TlMn(SO4)2 in P-1 by r²SCAN+U -> nearest-neighbour bond length d(S–O) 1.46 Å, nearest-neighbour bond length d(Mn–O) 1.93 Å, nearest-neighbour bond length d(Tl–O) 2.95 Å
LaAlSe2 in Pm by r²SCAN -> electron density-of-states effective mass 0.77 m_e, 300 K effective density of conduction-band states N_C 1.7e+19 per cm³, gap to the next-higher conduction band 0.79 eV, hole effective mass 0.30 m_e, density of states effective mass of holes 0.64 m_e, N_V (300 K) 1.3e+19 per cm³
Ag4CuF7 in P-1 by r²SCAN+U -> mean Ag Bader volume 17.4 Å^3, mean Cu Bader volume 8.9 Å^3, mean F Bader volume 12.4 Å^3
potassium ytterbium diselenide in R-3m by r²SCAN+rVV10 -> wavelength of the dip in R(λ) 700 nm, dip reflectivity R_dip 8 %
CsUO3F in P21/m by r²SCAN -> 5p orbital population per Cs atom (occupied states) 5.9, barycentre of the filled part of the Cs 5p band referenced to the valence band edge E_v -6.50 eV, 6d orbital population per U atom (occupied states) 1.6, barycentre of the filled part of the U 6d band referenced to the valence band edge E_v -3.42 eV, 5f orbital population per U atom (occupied states) 2.5, barycentre of the filled part of the U 5f band referenced to the valence band edge E_v -1.84 eV
BaFe2AsN2 in P2_1/m by r²SCAN -> mean Ba Bader volume 26.3 Å^3, mean Fe Bader volume 10.7 Å^3, mean As Bader volume 28.1 Å^3, mean N Bader volume 16.5 Å^3
La4BiNS2 in Cmcm by r²SCAN+rVV10 -> V_zz(Bi) 39.0 ×10²¹ V/m², asymmetry parameter of the electric field gradient at Bi 0.17, modulus of the bismuth nuclear quadrupole coupling e²Qq/h 398 MHz, highest pure quadrupole resonance frequency of bismuth 66.1 MHz, V_zz(N) 0.84 ×10²¹ V/m², asymmetry parameter of the electric field gradient at N 0.34
Na2YIO6 in P2_1/c by r²SCAN -> heat of formation -1.84 eV atom⁻¹
PaWO4 in I-4m2 by r²SCAN+U -> W spin moment magnitude (with SOC) 1.38 μ_B
Na3Mn2PuSe6 in C2/m by r²SCAN -> heat of formation -1.26 eV atom⁻¹
C3H5N5O6 in P-1 by r²SCAN+rVV10 -> elastic modulus c24 -4.4 GPa, elastic modulus c25 2.4 GPa, elastic modulus c26 -1.7 GPa, elastic modulus c34 0.1 GPa, elastic modulus c35 -2.7 GPa, elastic modulus c36 2.1 GPa
Tl2SrThCl8 in Pmmm by HSE06 -> calculated lowest direct bandgap 4.29 eV, calculated band gap with SOC 4.25 eV, calculated direct band gap with SOC 4.25 eV
Ba3Cu2PuO9 in C2/m by r²SCAN+U -> heat of formation -2.31 eV atom⁻¹
Ca16Mg12Pd in Cm by r²SCAN -> 4d orbital population per Pd atom (occupied states) 9.7, Pd 4d-band center vs. E_F (occupied states) -2.83 eV
C5H8O7P2S2 in C2/c by r²SCAN+rVV10 -> nearest-neighbour bond length d(H–O) 1.02 Å, nearest-neighbour bond length d(C–H) 1.09 Å, nearest-neighbour bond length d(C–O) 1.21 Å, minimum C–C interatomic distance 1.35 Å, nearest-neighbour bond length d(P–O) 1.51 Å, nearest-neighbour bond length d(C–S) 1.74 Å
Rh2Ge in Pnma by r²SCAN -> reflectance at 450 nm 54 %, reflectance at 550 nm 56 %, reflectance at 633 nm 60 %, reflectance at 650 nm 60 %
Gd2ZrO5 in Cmcm by r²SCAN -> average electron effective mass 0.63 m_e
BaRhSbF in P4/nmm by r²SCAN -> on-site magnetic moment m_Rh 0.29 μ_B
Fe6Co2N in I4/mmm by r²SCAN -> wavelength of the dip in R(λ) 410 nm, dip reflectivity R_dip 51 %
Zr3Ir5 in Cmmm by r²SCAN -> elastic modulus c11 349 GPa, elastic modulus c12 187 GPa, elastic modulus c13 208 GPa, elastic modulus c22 339 GPa, elastic modulus c23 163 GPa, elastic modulus c33 330 GPa
RaCr(AsO4)2 in C2/m by r²SCAN+U -> electron density-of-states effective mass 6.1 m_e, 300 K effective density of conduction-band states N_C 3.8e+20 per cm³, CB1–CB2 separation within the CBM spin channel 1.87 eV, hole effective mass 11 m_e, density of states effective mass of holes 7.9 m_e, N_V (300 K) 5.6e+20 per cm³
CaHg4F12 in I4/mmm by HSE06 -> calculated band gap with SOC 0.00 eV
LaYPdAg in F-43m by r²SCAN -> lightness in the CIE L*a*b* color space 72, a* (CIELAB colour) -1, CIELAB b* 7, CIELAB chroma 7
BaCu2InSe4 in I-42m by r²SCAN+rVV10 -> incompressibility 53 GPa
BaSrGa2Si2 in P-3m1 by r²SCAN -> plasma frequency ω_p 3.63 eV, rms electron group velocity at E_F 5.90 ×10⁵ m/s, ρλ 22.3 ×10⁻¹⁶ Ω m², ω_p,min 2.52 eV, maximum Drude plasma frequency 4.08 eV, product of resistivity and electron mean free path along the most favourable axis 17.9 ×10⁻¹⁶ Ω m²
Rb2VSeS2 in C2/m by HSE06 -> calculated lowest direct bandgap 2.16 eV, calculated band gap with SOC 1.98 eV
AlB2-type MgB2 in P6/mmm by r²SCAN -> reflectance at 450 nm 37 %, reflectance at 550 nm 52 %, reflectance at 633 nm 69 %, reflectance at 650 nm 72 %
YCo4B4 in P42/nmc by r²SCAN -> incompressibility 235 GPa
YZr2Zn2 in Cmcm by r²SCAN -> average volume per atom 20.9 Å³ per atom
CeCd3 in Fm-3m by r²SCAN -> interband contribution to ε_2 at 0.5 eV 18, interband contribution to ε_2 at 0.75 eV 21, interband contribution to ε_2 at 1 eV 32, interband contribution to ε_2 at 1.25 eV 30, interband contribution to ε_2 at 1.5 eV 25, interband contribution to ε_2 at 2 eV 19
Pd3PtCu12 in P4/mmm by r²SCAN -> heat of formation -0.11 eV atom⁻¹
Mg4Al3 in P63/m by r²SCAN -> heat of formation 0.04 eV atom⁻¹